With r²SCAN, we obtain for K2Ca(HF2)4 [P4/nnc] a net moment of 0.00 μB per atom. With r²SCAN+rVV10, we obtain for KSi2 [P-3m1] a density of 2.10 g/cm³, a cohesive energy of 3.54 eV/atom and a states at Fermi level of 0.305 per eV per atom. Calculations on TaNbBC [Cmcm] with GGA-PBEsol yield a density of 10.96 g/cm³, an energy above competing phases of 27 meV/atom and a states at Fermi level of 0.38 per eV per atom. With r²SCAN, we obtain for the (41-50) surface of Cd12Zn4OTe15 [R3m] a surface energy of 0.39 J/m². Calculations on Bi31MoAs16S32 [Pm] with r²SCAN+rVV10 yield a volume of 25.5 Å³ per atom. Calculations on YCuSb [P63/mmc] with r²SCAN yield a calculated band gap of 0.00 eV. Calculations on the (102) surface of Pt2CuB [Pnma] with r²SCAN yield a surface energy of 1.42 J/m². With r²SCAN, we obtain for Ru4ZnSi3(100) surface [P4/mmm] a surface energy of 1.99 J/m².